With vdW-DF2, we obtain for TiFeIrGa in F-43m an average DOS within approximately ±0.2 eV of the Fermi level of 0.162 states/eV per atom and an average Fermi velocity of 1.853 10⁵ m/s.
With DFT (PBEsol), we obtain for the (110) surface of cubic YPtPdIn in F-43m (4.7 Å thick) an average DOS within approximately ±0.2 eV of the Fermi level of 0.517 states/eV per atom.
With rVV10, we obtain for a 2D sheet of monoclinic Ta2WMo2S10 in Cm (2-layer stack) an average DOS within approximately ±0.2 eV of the Fermi level of 0.378 states/eV per atom.
With r2SCAN+SOC, we obtain for the (11-20) surface of hexagonal SrZnGa in P6_3/mmc (4.5 Å thick) (remark: doubtful) an average DOS within approximately ±0.2 eV of the Fermi level of 0.866 states/eV per atom.
Calculations on the (001) surface of orthorhombic BaMgAg in Pnma (4.5 Å thick) with DFT (PBEsol) yield an average DOS within approximately ±0.2 eV of the Fermi level of 0.866 states/eV per atom.
With HSE06 hybrid DFT, we obtain for trigonal HfTiNbN3 in P3m1 an average DOS within approximately ±0.2 eV of the Fermi level of 0.324 states/eV per atom.
With r2SCAN meta-GGA, we obtain for the (10-10) surface of hexagonal CaCu2Al in P6_3/mmc (10.9 Å thick) (remark: doubtful) an average DOS within approximately ±0.2 eV of the Fermi level of 0.405 states/eV per atom.
Calculations on V2Pd3 in I4/mmm with DFT-LDA yield an average DOS within approximately ±0.2 eV of the Fermi level of 0.985 states/eV per atom.